DFT results

Within HSE06 hybrid DFT, orthorhombic Ac$_2$(CN$_2$)NI (space group Cmmm) is found to have a computed band gap E$_g$ of 2.37 eV. monoclinic barium vanadium oxide (Ba$_2$VO$_4$) (space group P2$_1$/c) was studied in HSE06 hybrid DFT, where its computed band gap E$_g$ equals 2.56 eV. monoclinic MnP$_5$O$_{15}$ (space group P2$_1$/m) was studied in HSE06 hybrid DFT, where its computed band gap E$_g$ equals 2.19 eV. Within HSE06 hybrid DFT, orthorhombic calcium antimonide (Ca$_2$Sb$_3$) (space group Pnna) is found to have a computed band gap E$_g$ of 0.00 eV. rhombohedral lanthanum yttrium sulfide (LaYS$_2$) (space group R3m) was studied in HSE06 hybrid DFT, where its computed band gap E$_g$ equals 0.00 eV. triclinic C$_{10}$H$_8$N$_4$ (space group P$\bar{1}$) was studied in HSE06 hybrid DFT, where its computed band gap E$_g$ equals 3.09 eV. Within r2SCAN meta-GGA, tetragonal Ti$_5$NbIn$_4$ intermetallic (space group P4/mmm) is found to have a computed band gap E$_g$ of 0.00 eV. Within r2SCAN meta-GGA, CaAu4Zn6 (space group P-6m2) is found to have a computed band gap E$_g$ of 0.00 eV. Within r2SCAN+rVV10, tetragonal AcSeI (space group P4/nmm) is found to have a computed band gap E$_g$ of 2.91 eV. orthorhombic cobalt aluminum germanide (Co$_6$Al$_5$Ge) (space group Cmmm) was studied in r2SCAN meta-GGA, where its computed band gap E$_g$ equals 0.00 eV. Tl3CdFe2F9 (space group C2) was studied in HSE06 hybrid DFT, where its computed band gap E$_g$ equals 2.54 eV. Within r2SCAN meta-GGA, hexagonal lanthanum rhodium aluminum germanide (La$_3$RhAl$_3$Ge$_2$) (space group P$\bar{6}$2m) is found to have a computed band gap E$_g$ of 0.00 eV.